According to r2SCAN+rVV10 shifted to the HSE06 gap, rhombohedral Ag2CdCl6Cs2 [R-3m] has an optical absorption edge at 1 μm⁻¹ (direct transitions only) of 3.45 eV, a calculated onset–gap separation (E_onset − E_gap) of 0.19 eV, an optical absorption edge at 10 μm⁻¹ (direct transitions only) of 4.79 eV, an α_dir(589 nm) of 0.00 per μm and a limiting efficiency of a 0.5-micrometre-thick solar cell based on the direct absorption spectrum of 1.4 %. At the r2SCAN+rVV10 level, cubic Te [Pm-3m] shows a density of states at the Fermi energy of 0.54 per eV per atom. According to r2SCAN, hexagonal AlBi2Ti6 [P-62m] has an occupation n_6p per Bi atom of 3.9 and an occupied Bi 6p band center relative to the Fermi level of -3.57 eV. At the r2SCAN level, rhombohedral BiMg2O6Rh [R3] shows a distance between the nearest magnesium and oxygen atoms of 2.03 Å, a distance between the nearest rhodium and oxygen atoms of 2.03 Å and a distance between the nearest bismuth and oxygen atoms of 2.13 Å. According to r2SCAN, tetragonal GaSc2Sn3 [I4_1/amd] has a CIELAB lightness L* of 81, an a* of -1, a CIELAB b* of 3 and a C* (CIELAB color) of 3. At the r2SCAN level, tetragonal FeGeLa [P4/nmm] shows an average spin moment per Fe atom including induced moments of 1.74 Bohr magnetons. According to r2SCAN, rhombohedral IrMg3O6 [R-3] has a hole effective mass m_h* in the (001) plane of 2.6 m_0 and a hole effective mass along the c axis of 5.6 m_0. At the r2SCAN+rVV10 level, rhombohedral NbS2 [R-3m] shows a width of the hyperbolic region of 0.26 eV and an interband ε_2 averaged over 800–2500 nm of 8.3. According to r2SCAN, monoclinic Hf2P4ScTi [P2/m] has a calculated band gap in the presence of spin-orbit coupling of 0.00 eV. According to HSE06, tetragonal As4HgMgSi2 [I-4] has a calculated direct band gap of 1.49 eV, a calculated band gap in the presence of spin-orbit coupling of 1.42 eV and a calculated minimum vertical band gap in the presence of SOC of 1.42 eV. According to r2SCAN, orthorhombic Co3MnZn2 [Cmmm] has a formation energy of 0.0 eV atom⁻¹. At the r2SCAN+rVV10 level, monoclinic Ag2Ba2CaS4 [C2/m] shows a DOS effective mass m_d* of the conduction band of 0.38 m_0, an effective density of states in the conduction band at 300 K of 6e+18 per cm³, a splitting between the lowest and second-lowest conduction bands of 0.43 eV, an effective hole mass of 0.81 m_0, a density of states effective mass of holes of 1.2 m_0 and an effective density of states in the valence band at 300 K of 3.5e+19 per cm³.